Computed values

formula  case  method  remark  initial-state Cu 2p3/2 chemical shift referenced to the substrate signal [eV]
clean Cu₂O(111) slab  surface Cu atom (bonded to O; 2.8 Å below the adsorbate-free surface's top heavy atom) beside the adsorbed product of the step HfCl4 → HfCl3* + Cl*, surface concentration Γ = 0.81 nm⁻²  r2SCAN ΔSCF on r2SCAN+rVV10 geometries  its lab check passed, but had no case like this; another termination may be more stable; the surface is metastable, as it has a lower form; the product may have lower forms; less sure for a transition metal in a compound  -0.05